Computed values

* diffusion of the pair of substitutional Cu and a vacancy on Ru sites along the Σ7 (321)[-111] symmetric tilt grain boundary in CsCl-type RuAl: RPBE (remark: not checked against measurements) segregation energy from the same defect in bulk RuAl (negative if bound) -1.21 eV